Simulation summary

crystal & space group & case & experiment & functional & remark & result \\
\hline
Ir3Pb2Al & No. 123 & - & - & PBEsol & without LO-TO splitting & maximum zone-center phonon frequency (no LO-TO splitting) 328 1/cm \\
SiC & No. 44 & +1.6% biaxial strain in the (100) plane & - & Tersoff (force field) & - & E_strain 9.894 meV atom⁻¹; average in-plane stress (σ_xx + σ_yy)/2 (tensile > 0) 8.640 GPa \\
TiCuZnIn & F-43m & - & - & MACE-MPA-0 (machine-learned potential) & - & shear modulus (VRH average) 33.18 GPa; Hill Young's modulus E_H 88.86 GPa; elastic constant C11 103.8 GPa; elastic constant C12 86.01 GPa; elastic constant C44 73.36 GPa; Hill-averaged Poisson ratio 0.339 \\
MgLa2TiO6 & No. 12 & - & - & HSE06+BSE & doubtful & binding energy of the lowest Q = 0 exciton 0.760 eV; first bright exciton energy E_X 4.461 eV; index of refraction at 589 nm (excitons included) 2.279 \\
Zr2N & No. 164 & - & - & PBEsol & without LO-TO splitting & maximum zone-center phonon frequency (no LO-TO splitting) 509 1/cm \\
Ti3Pt4 & No. 139 & on the lattice of Ti3Cu4 & - & HISS & - & theoretical bandgap energy 0.00 eV \\
C15 LaNi2 & Fd-3m & - & LaNi2 (phase not stated): band gap 0 eV (a metal, no gap) & PBEsol+SOC & - & theoretical bandgap energy 0.00 eV \\
MnFe2Al3 & No. 123 & - & - & HLE17 & - & net magnetization 1.16 Bohr magnetons per atom \\
NiPtCu8 & No. 83 & +0.8% biaxial strain in the (001) plane & - & EAM (force field) & - & frequency of the lowest Γ-point optical mode (negative values denote imaginary frequencies) 107.6 1/cm \\
18R-ZnS & No. 160 & - & ZnS (phase not stated): static permittivity 8.6 (at 94 GHz) & PBEsol & - & static ε_r 8.9 \\
HfTiC & No. 69 & - & - & PET-OMat-S (machine-learned potential) & - & bulk modulus B_0 182 GPa \\
Cd3SSe2 & No. 44 & - & - & r²SCANh & - & theoretical minimum direct band gap 1.693 eV \\